Calculated properties

Within r²SCAN, MgZn3STe3 (space group Amm2) is found to have a formation energy per atom of -0.7 eV atom⁻¹.
Within PET-OMat-S (machine-learned potential), Sc2Pd2Sn (space group P4/mbm, tetragonal) is found to have a formation energy per atom of -0.9 eV atom⁻¹.
Within rMS-RPBEl, ordered Cd0.75Zn0.25Se (space group I-42m, tetragonal) is found to have a formation energy per atom of -0.6 eV atom⁻¹.
RbAgS3 (space group C2/c, monoclinic) was studied in PET-OMat-S+D3(BJ) (machine-learned potential), where its formation energy per atom equals -0.5 eV atom⁻¹.